When BeGa$_{2}$P$_{2}$S (P$\bar{6}$m2, no. 187) is calculated with SevenNet-0 (machine-learned potential) (remark: without LO-TO splitting), the ω$_{max}$(Γ) is 880 1/cm.

When Ti$_{2}$HfCN$_{2}$ (P3m1, no. 156) (+3% uniaxial deformation along [0001]) is calculated with DFT (PBE), the volume is 10.7 Å³ per atom.

When In2Ga2Se3Te (P3m1) is calculated with PBE+D3(BJ), the lowest zone-centre optic mode frequency (negative when imaginary) is 19.27 1/cm.

We ran MACE-MPA-0 (machine-learned potential) on AuO$_{2}$ (P4$_{2}$/mnm, no. 136) (remark: without LO-TO splitting) and found that its ω$_{max}$(Γ) is 545 1/cm.